Simulation summary

1. Ti₂BO [R-3m, No. 166], (0001) facet: r²SCAN E_surf 1.97 J m⁻²